H_i near the a-SiO2/1L-MoS2 interface, 0.4 Å into the monolayer MoS2 from interface 1, bonded to 1 O at charge +1, bonded to 1 S at charge -1; HSE06+D3(BJ) (remark: one site in one model; this method missed its lab check); vertical 0→-1 CTL above the VBM of 1L MoS2: 2.00 eV; reorganisation energy released in charge state -1 after vertical charge transition from 0: 0.23 eV; vertical -1→0 CTL above the VBM of 1L MoS2: 1.59 eV; reorganisation energy released in charge state 0 after vertical charge transition from -1: 0.19 eV; configuration coordinate displacement ΔQ for the 0/-1 transition: 2.6 amu^½ Å